Computed values

Calculations on a vacancy of In in zinc-blende InP (F-43m) (charge 0, spin 1/2, about Cs symmetry, nucleus: P with 4 In at 2.55 to 2.59 Å, 2.59 Å from the atom with the most spin) with r2SCAN on HSE06 geometries (remark: a lower, rearranged state exists; the state is in doubt; the isotropic part lacks core polarization) yield an A_iso(³¹P) of 155 MHz and a ³¹P anisotropic hyperfine coupling constant b (A∥ = a + 2b) of 17.1 MHz.
Calculations on the abstraction Al(CH3)2Cl(g) + Cl(g) → Al(CH2)(CH3)Cl(g) + HCl(g) with PW6B95-D3(BJ)//ωB97X-D3(BJ) yield a ΔH_rxn at 298 K of -16.5 kJ/mol.